Calculated properties

DFT (r2SCAN) gives an O atom (bonded to 1 In and 2 Ga; 3.22 Å from the defect) (the higher in coupling of 2 such) at interstitial H (charge -1; as H on metal; nearest metals Zn at 1.7 Å, In at 1.9 Å, Ga at 2.9 Å, In at 3.1 Å and Ga at 3.5 Å) in a-InGaZnO4 obtained at a quenching rate of 270 K ps⁻¹ (remark: such values missed their lab check; a learned potential made the glass; usually not the lowest form at this charge; includes a lasting rearrangement of the glass) a ¹⁷O quadrupole coupling constant (C_Q) of 4.98 MHz and an EFG asymmetry parameter η of 0.74. HSE06 on r²SCAN geometries gives an O atom (bonded to 1 In and 2 Ga; to 2 In without the defect; 2.24 Å from the defect) at interstitial H (charge -1; as H on metal; nearest metals In at 1.7 Å, In at 2.0 Å, Ga at 3.2 Å, Ga at 3.5 Å and In at 3.5 Å) in amorphous In-Ga oxide (In:Ga = 1:1) (remark: such values missed their lab check; a learned potential made the glass; usually not the lowest form at this charge; includes a lasting rearrangement of the glass) a ¹⁷O quadrupole coupling constant (C_Q) of 5.34 MHz. DFT (r2SCAN) predicts that an O atom (bonded to 1 In, 1 Ga and 2 Zn; 2.64 Å from the defect) at an O vacancy holding two H (charge +2; as one H on metal and a hydroxyl; the missing O was bonded to 1 In, 1 Ga and 1 Zn; nearest metals Zn at 1.7 Å, Ga at 2.0 Å, In at 2.8 Å, Zn at 3.3 Å and Zn at 3.3 Å) in a-InGaZnO (In:Ga:Zn = 5:1:6) (remark: such values missed their lab check; a learned potential made the glass) has a ¹⁷O quadrupole coupling constant (C_Q) of 3.34 MHz and an EFG asymmetry parameter η of 0.72. LAK on r²SCAN geometries gives an O atom (bonded to 2 In and 1 Zn; 3.95 Å from the defect) at an O vacancy holding one H (charge -1; as H on metal; the missing O was bonded to 1 In, 1 Ga and 1 Zn; nearest metals In at 2.2 Å, In at 2.6 Å, Ga at 3.3 Å, Zn at 3.6 Å and Ga at 3.8 Å) in a-InGaZnO (In:Ga:Zn = 2:1:1) (remark: such values missed their lab check; a learned potential made the glass; it may ionize in a larger cell; metals trap two of the electrons, and in HSE06 such forms are almost never as stable as charge +1; includes a lasting rearrangement of the glass) a ¹⁷O quadrupole coupling constant (C_Q) of 4.69 MHz. HSE06 on r²SCAN geometries gives an O atom (bonded to 1 In and 3 Zn at 1.95 to 2.16 Å) in a-InGaZnO (In:Ga:Zn = 1:1:2) (defect-free, quenched sample 6) (remark: such values missed their lab check; a learned potential made the glass) a ¹⁷O quadrupole coupling constant (C_Q) of -2.53 MHz. DFT (r2SCAN) gives an O atom (bonded to 2 In and 2 Zn; 3.24 Å from the defect) at interstitial H (charge +1; as a hydroxyl; nearest metals Zn at 2.3 Å, Zn at 2.5 Å, In at 2.7 Å, Zn at 2.7 Å and In at 2.9 Å) in amorphous indium-zinc oxide (1:1 In:Zn) (remark: such values missed their lab check; a learned potential made the glass; includes a lasting rearrangement of the glass; the sign means little, as η is near 1) a ¹⁷O quadrupole coupling constant (C_Q) of 1.37 MHz and an EFG asymmetry parameter η of 1. r²SCAN with semicore states predicts that an O atom (bonded to 2 Ga and 1 Zn at 1.82 to 2.00 Å) (the higher in coupling of 2 such) in a-InGaZnO (In:Ga:Zn = 1:3:2) (defect-free, quenched sample 1) (remark: such values missed their lab check; a learned potential made the glass) has a ¹⁷O quadrupole coupling constant (C_Q) of 5.68 MHz. DFT (r2SCAN) predicts that an O atom (bonded to 4 In; 2.82 Å from the defect) at an O vacancy holding one H (charge +1; as H on metal; the missing O was bonded to 2 In and 1 Ga; nearest metals Ga at 2.0 Å, In at 2.4 Å, In at 2.7 Å, In at 3.1 Å and In at 3.3 Å) in a-InGaZnO (In:Ga:Zn = 10:1:1) (remark: such values missed their lab check; a learned potential made the glass) has a ¹⁷O quadrupole coupling constant (C_Q) of -2.74 MHz and an EFG asymmetry parameter η of 0.18. LAK on r²SCAN geometries gives an O atom (bonded to 3 In at 2.09 to 2.15 Å) (the lower in coupling of 2 such) in am-In2O3 (defect-free, quenched sample 2) (remark: such values missed their lab check; a learned potential made the glass) a ¹⁷O quadrupole coupling constant (C_Q) of 3.51 MHz. DFT (r2SCAN) predicts that an O atom (bonded to 1 In, 1 Ga and 2 Zn at 1.79 to 2.26 Å) in a-InGaZnO (In:Ga:Zn = 3:2:1) (defect-free, quenched sample 1) (remark: such values missed their lab check; a learned potential made the glass; the sign means little, as η is near 1) has a ¹⁷O quadrupole coupling constant (C_Q) of -2.50 MHz and an EFG asymmetry parameter η of 0.98. LAK on r²SCAN geometries predicts that an O atom (bonded to 2 Ga and 1 Zn; 2.97 Å from the defect) at an O vacancy (charge 0; the missing O was bonded to 1 Ga and 3 Zn; nearest metals Zn at 2.1 Å, Zn at 2.1 Å, Zn at 2.5 Å, Ga at 2.6 Å and Ga at 3.1 Å) in a-InGaZnO (In:Ga:Zn = 1:3:6) (remark: such values missed their lab check; a learned potential made the glass) has a ¹⁷O quadrupole coupling constant (C_Q) of 3.94 MHz.